Simulation summary

Pb2CdSnSe4 in R3m by optB88-vdW → me* 0.14 m_e
Na2LiN9 in C2/m by r²SCAN+D3(BJ) → me* 1.25 m_e